{"compound": "Cd₂MgZn₃Se₆", "space_group": "No. 1", "method": "r2SCAN", "lowest ω_opt(Γ) (< 0 if imaginary) [1/cm]": 43.80, "mean high-frequency relative permittivity": 6.020, "long-wavelength index of refraction (isotropic average)": 2.454}
{"compound": "Hg₃ZnS₂Se₂", "space_group": "No. 35", "method": "PBEsol", "G_Hill [GPa]": 17.56, "Young's modulus (Voigt–Reuss–Hill average) [GPa]": 47.91, "ν (Hill average)": 0.364, "polycrystalline longitudinal sound velocity [km/s]": 3.358, "S-wave velocity of the polycrystalline material [km/s]": 1.552, "Debye temperature ΘD from the average sound velocity [K]": 177.2}
{"compound": "Ir2Cu", "space_group": "I4/mmm", "method": "HSE06", "theoretical electronic band gap [eV]": 0.00}
{"compound": "AlB2-type chromium diboride", "system": "shear strain of +0.75% between the [1-100] and [11-20] directions", "method": "PBEsol+DMFT", "largest long-lived d-shell local moment in the paramagnetic state [μ_B]": 1.063, "maximum instantaneous local moment of a d shell [μ_B]": 2.145, "quasiparticle mass enhancement": 2.610}